NH$_{3}$ on an a-SiO$_{2}$ surface with an OH density of 4.1 nm⁻², coverage 0.69 × 10¹⁴ cm⁻², molecular state by CCSD(T)-corrected RPA+rSE//r2SCAN+rVV10 (remark: this method missed its lab check; one small patch, and a learned potential made the glass; the surface is metastable, as it has a lower form) -> adsorption energy (negative if bound) -0.80 eV